According to optB88-vdW//rev-vdW-DF2, Si-terminated C49-TiSi2(021) (unit cell with a < c < b) with an adsorbed layer of CH3CH(CH3)O (periodic surface cell of 1.36 square nanometres) (remark: not checked against measurements; a forced packing, past saturation; may be far too high, as forms that rebuild the surface were set aside) has an average formation energy per adsorbate at a coverage of 7.4 nm⁻², relative to gas-phase CH4, H2O and H2 of 1.78 eV.